La2NpN4 (Pbam)
functional: r2SCAN
hull distance: 0.0 meV atom⁻¹
cohesive energy (E_coh): 6.07 eV/atom
ρ_calc: 8.45 g cm⁻³
spin-orbit-corrected formation energy per atom: -1.623 eV/atom

HfPd3 (R-3m)
functional: r2SCAN
Fermi-level DOS including spin-orbit effects: 0.27 per eV per atom

BaPd4In2 (I4/mcm)
functional: r2SCAN
plasma frequency: 3.95 eV
Fermi-surface rms average of vF: 4.85 ×10⁵ m/s
product of resistivity and mean free path: 16.5 ×10⁻¹⁶ Ω m²
minimum plasma frequency: 3.59 eV
maximum plasma energy ħω_p: 4.57 eV
ρ × λ (best axis): 12.2 ×10⁻¹⁶ Ω m²

Ti8V2Fe (C2/m)
functional: r2SCAN
avg. Bader vol. (Ti): 14.5 Å^3
avg. Bader vol. (V): 20.6 Å^3
avg. Bader vol. (Fe): 23.0 Å^3

In3Ga2Bi2 (C2/m)
functional: r2SCAN+rVV10
modulus of rigidity: 6.3 GPa
elastic modulus (E): 18.0 GPa
Poisson coefficient: 0.42
ρ_calc: 7.79 g cm⁻³
bulk modulus: 35.5 GPa
elastic anisotropy (universal index): 3.3

MgTi6S12 (C2/m)
functional: r2SCAN
unscreened plasma energy of the conduction electrons: 2.32 eV
lowest bare plasma energy over all polarisations: 0.89 eV
lowest plasmon energy ħω_pl: 0.77 eV
transparency bandwidth above the plasmon resonance: 0.08 eV
solar energy absorption of an opaque layer: 67 %
daylight transmittance of a 10 nm film: 46 %

Ba3YFe2O8 (P-3m1)
functional: r2SCAN+U
ρλ along the worst axis: 63.1 ×10⁻¹⁶ Ω m²
spin polarisation of the current: 100 %

AgTiF6 (P-1)
functional: r2SCAN
avg. Bader vol. (Ag): 15.2 Å^3
avg. Bader vol. (Ti): 6.5 Å^3
avg. Bader vol. (F): 14.8 Å^3

NiTi2O2(PO4)2 (P2_1/c)
functional: r2SCAN+U
Curie–Weiss temperature: 0.087 K

TlInAl2Cl8 (R-3)
functional: r2SCAN+rVV10 shifted to the HSE06 gap
n(E ⊥ c) at 589 nm: 1.83
n (E ∥ c, λ = 589 nm): 1.85

Zr5Mn4Ga (Pmmm)
functional: r2SCAN
plasma frequency: 1.98 eV
Fermi-surface rms average of vF: 2.02 ×10⁵ m/s
product of resistivity and mean free path: 29.1 ×10⁻¹⁶ Ω m²
minimum plasma frequency: 1.59 eV
maximum plasma energy ħω_p: 2.59 eV
ρ × λ (best axis): 18.5 ×10⁻¹⁶ Ω m²

V2FeRu3 (P4/mmm)
functional: r2SCAN
plasma frequency: 3.77 eV
Fermi-surface rms average of vF: 3.07 ×10⁵ m/s
product of resistivity and mean free path: 11.9 ×10⁻¹⁶ Ω m²
minimum plasma frequency: 2.95 eV
maximum plasma energy ħω_p: 4.12 eV
ρ × λ (best axis): 10.1 ×10⁻¹⁶ Ω m²

V3S2 (I4/mmm)
functional: r2SCAN+rVV10
main component Vzz of the EFG tensor at S: 1.20 ×10²¹ V/m²
asymmetry parameter of the electric field gradient at S: 0.00
magnitude of CQ(S): 2.01 MHz
highest-frequency S NQR line: 1.01 MHz

Ca6In2ON (Fm-3m)
functional: r2SCAN
interband ε2 at 0.5 eV: 3.4
interband ε2 at 0.75 eV: 2.0
interband ε2 at 1 eV: 1.6
interband ε2 at 1.25 eV: 1.7
interband ε2 at 1.5 eV: 1.6
interband ε2 at 2 eV: 3.3

Sr3Au4In2 (C2/m)
functional: r2SCAN
unscreened plasma energy of the conduction electrons: 3.74 eV
lowest bare plasma energy over all polarisations: 2.65 eV
lowest plasmon energy ħω_pl: 8.35 eV
−Re(ε)/Im(ε) at a wavelength of 633 nm: 0.27
solar energy absorption of an opaque layer: 38 %
daylight transmittance of a 10 nm film: 34 %

CeIr2B2 (Fddd)
functional: r2SCAN
elastic stiffness C11: 224 GPa
elastic stiffness C12: 149 GPa
elastic stiffness C13: 193 GPa
elastic stiffness C22: 341 GPa
elastic stiffness C23: 120 GPa
elastic stiffness C33: 262 GPa